{"formula": "FrPtF6", "sg": "R-3m", "case": "+2% biaxial strain in the (0001) plane, other dimensions held", "xc": "r²SCAN", "mean distance to the nearest neighbour [Å]": 2.078, "shortest distance from F to its first shell of neighbours [Å]": 1.900, "longest distance from F to its first shell of neighbours [Å]": 1.900}
{"formula": "Sn4Se3Te", "sg": "Cmmm", "case": "on the lattice of Pb4Se3Te", "xc": "r²SCAN", "mean distance to the nearest neighbour [Å]": 3.103, "mean distance from the Sn site to its 6 nearest neighbours [Å]": 3.135}
{"formula": "SrAgIn", "sg": "Imm2, #44", "case": "-2.25% (001) biaxial strain, out-of-plane dimension fixed", "xc": "r²SCAN", "mean distance to the nearest neighbour [Å]": 3.004, "shortest distance from Ag to its first shell of neighbours [Å]": 2.826, "longest distance from Ag to its first shell of neighbours [Å]": 3.585}
{"formula": "K5H4F", "sg": "R-3m", "case": "+2.4% shear strain between [0001] and [11-20]", "xc": "HSE", "mean distance to the nearest neighbour [Å]": 2.765, "shortest distance from K to its first shell of neighbours [Å]": 2.713, "longest distance from K to its first shell of neighbours [Å]": 2.848}
{"formula": "AgAlO2", "sg": "P63/mmc, #194", "case": "ε = +3% along [0001], all other strain components zero", "xc": "r²SCAN", "mean distance to the nearest neighbour [Å]": 1.992, "shortest distance from Al to its first shell of neighbours [Å]": 1.930, "longest distance from Al to its first shell of neighbours [Å]": 1.930}
{"formula": "CsSiSe3", "sg": "P-1, #2", "xc": "r²SCAN", "remark": "doubtful: two programs disagree under PBEsol", "mean distance to the nearest neighbour [Å]": 2.536, "lattice constant a [Å]": 6.940, "lattice constant b [Å]": 7.367, "lattice constant c [Å]": 7.816, "mean distance from the Si site to its 5 nearest neighbours [Å]": 2.476}
{"formula": "HfCu6Ga", "sg": "P4/mmm", "case": "on the lattice of HfRh6Ga", "xc": "r²SCAN", "mean distance to the nearest neighbour [Å]": 2.686, "mean distance from the Cu site to its 12 nearest neighbours [Å]": 2.733}
{"formula": "BaCaMgTe3", "sg": "Cmcm, #63", "case": "+3% (100) biaxial strain, out-of-plane dimension fixed", "xc": "r²SCAN", "mean distance to the nearest neighbour [Å]": 3.002, "shortest distance from Ba to its first shell of neighbours [Å]": 3.620, "longest distance from Ba to its first shell of neighbours [Å]": 3.637}
{"formula": "TiPS", "sg": "P4/nmm, #129", "case": "constrained to the ZrPS lattice", "xc": "r²SCAN", "mean distance to the nearest neighbour [Å]": 2.620, "mean distance from the Ti site to its 9 nearest neighbours [Å]": 2.714}
{"formula": "La3YO8", "sg": "Cm, #8", "case": "constrained to the YLu3O8 lattice", "xc": "HSE", "mean distance to the nearest neighbour [Å]": 1.940, "mean distance from the La site to its 7 nearest neighbours [Å]": 2.332}
{"formula": "RbAuSe", "sg": "Cmcm, #63", "case": "constrained to the CsAuSe lattice", "xc": "r²SCAN", "mean distance to the nearest neighbour [Å]": 2.808, "mean distance from the Rb site to its 13 nearest neighbours [Å]": 3.955}
{"formula": "Sr2CuIn3", "sg": "Cm", "case": "on the lattice of Sr2AuIn3", "xc": "r²SCAN", "mean distance to the nearest neighbour [Å]": 3.002, "mean distance from the Cu site to its 4 nearest neighbours [Å]": 2.814}
{"formula": "SrAl2Si2O8", "sg": "P-3, #147", "case": "constrained to the BaAl2Si2O8 lattice", "xc": "r²SCAN", "mean distance to the nearest neighbour [Å]": 1.727, "mean distance from the Sr site to its 6 nearest neighbours [Å]": 2.730}
{"formula": "zinc blende ZnS", "case": "under +4.5% shear between [110] and [001]", "xc": "r²SCAN", "mean distance to the nearest neighbour [Å]": 2.319, "shortest distance from Zn to its first shell of neighbours [Å]": 2.319, "longest distance from Zn to its first shell of neighbours [Å]": 2.349}
{"formula": "PbZn2Te3", "sg": "Imm2", "case": "on the lattice of HgZn2Te3", "xc": "HSE", "mean distance to the nearest neighbour [Å]": 2.647, "mean distance from the Pb site to its 4 nearest neighbours [Å]": 3.053}
{"formula": "MgHfZnGa", "sg": "Pmmm", "case": "+2.25% biaxial strain in the (010) plane, other dimensions held", "xc": "r²SCAN", "mean distance to the nearest neighbour [Å]": 2.873, "shortest distance from Zn to its first shell of neighbours [Å]": 2.873, "longest distance from Zn to its first shell of neighbours [Å]": 3.020}
{"formula": "CdTlPSe", "sg": "R3m, #160", "case": "constrained to the CdInPSe lattice", "xc": "r²SCAN", "mean distance to the nearest neighbour [Å]": 2.564, "mean distance from the Tl site to its 4 nearest neighbours [Å]": 2.602}
{"formula": "Al3TiRh4", "sg": "P4/mmm, #123", "case": "constrained to the Mg3TiRh4 lattice", "xc": "r²SCAN", "mean distance to the nearest neighbour [Å]": 2.661, "mean distance from the Al site to its 8 nearest neighbours [Å]": 2.663}
{"formula": "Na3Sr3AsSb2", "sg": "P-62m", "case": "on the lattice of Na3Ba3AsSb2", "xc": "HSE", "mean distance to the nearest neighbour [Å]": 3.265, "mean distance from the Sr site to its 11 nearest neighbours [Å]": 3.723}
{"formula": "Cs2AuI", "sg": "Cmcm, #63", "xc": "r²SCAN", "remark": "doubtful", "mean distance to the nearest neighbour [Å]": 3.592, "lattice constant c [Å]": 5.367}
{"formula": "ordered Cs0.5Rb0.5H2N", "sg": "Pm, #6", "case": "+3% (001) biaxial strain, out-of-plane dimension fixed", "xc": "r²SCAN", "mean distance to the nearest neighbour [Å]": 1.524, "shortest distance from H to its first shell of neighbours [Å]": 1.025, "longest distance from H to its first shell of neighbours [Å]": 1.025}
{"formula": "SrNbSbO6", "sg": "Cm, #8", "case": "constrained to the BaNbSbO6 lattice", "xc": "r²SCAN", "mean distance to the nearest neighbour [Å]": 1.980, "mean distance from the Sr site to its 6 nearest neighbours [Å]": 2.634}
{"formula": "IrAl3", "sg": "P2/c", "case": "on the lattice of AgAl3", "xc": "r²SCAN", "mean distance to the nearest neighbour [Å]": 2.714, "mean distance from the Ir site to its 12 nearest neighbours [Å]": 2.870}
{"formula": "Cu2CdCl4", "sg": "P-42m, #111", "case": "constrained to the Cu2ZnCl4 lattice", "xc": "r²SCAN", "mean distance to the nearest neighbour [Å]": 2.318, "mean distance from the Cd site to its 4 nearest neighbours [Å]": 2.459}
{"formula": "ordered In0.5Al0.5N", "sg": "Pmc21, #26", "case": "-2.4% (010) biaxial strain, out-of-plane dimension fixed", "xc": "r²SCAN", "mean distance to the nearest neighbour [Å]": 1.926, "shortest distance from In to its first shell of neighbours [Å]": 2.104, "longest distance from In to its first shell of neighbours [Å]": 2.151}
{"formula": "BeZnS2", "sg": "R3m", "case": "+1.6% biaxial strain in the (0001) plane, other dimensions held", "xc": "r²SCAN", "mean distance to the nearest neighbour [Å]": 2.181, "shortest distance from Zn to its first shell of neighbours [Å]": 2.303, "longest distance from Zn to its first shell of neighbours [Å]": 2.332}
{"formula": "Pb2HfGeN4", "sg": "Cm, #8", "case": "constrained to the Sn2HfGeN4 lattice", "xc": "r²SCAN", "mean distance to the nearest neighbour [Å]": 1.979, "mean distance from the Pb site to its 3 nearest neighbours [Å]": 2.360}
{"formula": "NiCuPb2", "sg": "P-3m1, #164", "case": "constrained to the NiCuSb2 lattice", "xc": "r²SCAN", "mean distance to the nearest neighbour [Å]": 2.599, "mean distance from the Pb site to its 6 nearest neighbours [Å]": 2.671}
{"formula": "Sr2PtPd3", "sg": "R-3m", "case": "+1.6% biaxial strain in the (10-10) plane, other dimensions held", "xc": "r²SCAN", "mean distance to the nearest neighbour [Å]": 2.944, "shortest distance from Sr to its first shell of neighbours [Å]": 3.249, "longest distance from Sr to its first shell of neighbours [Å]": 3.460}
{"formula": "YCoF6", "sg": "R-3, #148", "case": "constrained to the InCoF6 lattice", "xc": "r²SCAN", "mean distance to the nearest neighbour [Å]": 1.934, "mean distance from the Y site to its 6 nearest neighbours [Å]": 2.172}
{"formula": "WCo2", "sg": "Fd-3m, #227", "case": "constrained to the TaCo2 lattice", "xc": "r²SCAN", "mean distance to the nearest neighbour [Å]": 2.525, "mean distance from the W site to its 16 nearest neighbours [Å]": 2.831}
{"formula": "SiAs", "sg": "I4mm, #107", "case": "constrained to the GeAs lattice", "xc": "r²SCAN", "mean distance to the nearest neighbour [Å]": 2.459, "mean distance from the Si site to its 5 nearest neighbours [Å]": 2.624}